Calculated properties

V2Ru (C2/m); DFT-r2SCAN; imaginary part of the interband dielectric function at 3 eV 30; imaginary part of the interband dielectric function at 5 eV 11
Ba2Ga3Si2 (C2/m); DFT-r2SCAN; imaginary part of the interband dielectric function at 0.5 eV 23; imaginary part of the interband dielectric function at 0.75 eV 16; imaginary part of the interband dielectric function at 1 eV 18; imaginary part of the interband dielectric function at 1.25 eV 19; imaginary part of the interband dielectric function at 1.5 eV 19; imaginary part of the interband dielectric function at 2 eV 19
BaRhIrCu (R3m); DFT-r2SCAN; imaginary part of the interband dielectric function at 3 eV 14; imaginary part of the interband dielectric function at 5 eV 5.5
IrAl6Ge2 (P-62m); DFT-r2SCAN; imaginary part of the interband dielectric function at 0.5 eV 19; imaginary part of the interband dielectric function at 0.75 eV 34; imaginary part of the interband dielectric function at 1 eV 33; imaginary part of the interband dielectric function at 1.25 eV 21; imaginary part of the interband dielectric function at 1.5 eV 22; imaginary part of the interband dielectric function at 2 eV 36